Si on Ga's site with added H near the interface of Al2SiO5 on GaN(0001), at a depth of 3.5 Å in GaN, measured from interface 1 between its Ga face (0001) and Al2SiO5
functional: HSE06 hybrid DFT
remark: one site in one model; the passivant doesn't stay bonded at the defect; not checked against measurements
energy gained by binding H, relative to interstitial H 5.1 Å into GaN, for EF at the GaN valence-band edge: -0.15 eV
Eb (positive = bound) vs. H_i at 5.1 Å depth in GaN, EF = (EV + EC)/2 of GaN: -0.15 eV